DFT results

Q: What does r²SCAN give for SrCaGa2Si2 (P6_3/mmc)?
A: The L* value is 72, the CIELAB a* (+ red, − green) is -4, the color parameter b* is 1 and the colour coordinate C* (CIELAB) is 4.